r2SCAN with HSE06 band edges run on Hf₃Rh₅/Ga₂AsSb(110) stack (remark: this method failed its lab check) finished: Schottky barrier Φn = 0.12 eV, Schottky barrier Φp = 0.29 eV